When C₁₂H₁₇NO₄S (P2₁) is calculated with r²SCAN+rVV10, the main component Vzz of the EFG tensor at N is -10.8 ×10²¹ V/m², the asymmetry parameter of the electric field gradient at N is 0.18, the magnitude of the N quadrupole coupling constant is 5.35 MHz, the frequency of the uppermost N NQR line is 4.25 MHz, the main component Vzz of the EFG tensor at S is 4.28 ×10²¹ V/m² and the asymmetry parameter of the electric field gradient at S is 0.52.

We ran r2SCAN on ZrTi₆Bi₆ (P6/mmm) and found that its formation enthalpy is -0.30 eV atom⁻¹.

We ran r2SCAN on SrAgTe2S4 (I-42m) and found that its density is 4.94 g/cm3.

When LaMg3Ge2 (C2/m) is calculated with r2SCAN, the formation enthalpy is -0.47 eV atom⁻¹.